First-principles data

Crystal & Space group & Functional & Result & experimental value \\
\hline
Tl$_2$GeS$_3$ & P-1, #2 & r2SCAN meta-GGA & crystallographic density D$_x$ 5.75 g/cm³; formation energy with respect to competing phases -5 meV/atom; cohesive energy 3.33 eV atom⁻¹ & density 5.83 g/cm³ (triclinic, directly measured density) \\
bismuth indium sulfide Bi$_4$In$_2$S$_9$ & P-3c1, #165 & r2SCAN+rVV10 & computed bandgap 0.95 eV & - \\